Crystal & Symmetry & Method & Remark & Result \\
\hline
AgAuN4Te2 & P-1 & BEEF-vdW & - & harmonic average of the effective mass of holes over crystal directions 2.034 m_e; highest Gamma-point phonon wavenumber of the calculated cell 2420 cm⁻¹ \\
ordered SnS1.25Se0.75 & Pm, #6 & rVV10 & doubtful & harmonic average of the effective mass of holes over crystal directions 0.609 m_e \\